Computed values

Formula, Space group, System, Theory, Remark, Result
Pt3PdGeSi3, Pm, -, DFT-r2SCAN, -, lattice constant a 5.651 Å; lattice constant b 3.599 Å; lattice constant c 6.046 Å
W5Au3, Im-3m, -, EAM (force field), doubtful: the cell and its end members may not have kept one structure, energy of mixing from W and Au in the Im-3m structure 539.3 meV/atom
TiAl, P-3m1, "(10-10) slab, 7.7 Å slab", PET-OMat-S (machine-learned potential), -, surface energy 1.38 J/m²
Rb2S3, Cmc21, "(100) surface, 7.4 Å film", PBE+D3(BJ), -, electron affinity 2.75 eV